r2SCAN+rVV10 gives monoclinic Cd6ZnSb2Te4(001) (C2) a surface energy of 0.45 J/m2.
r2SCAN meta-GGA predicts that the (100) surface of KTaO3 (Pm-3m) (remark: may be polar) has a surface energy of 1.56 J/m2.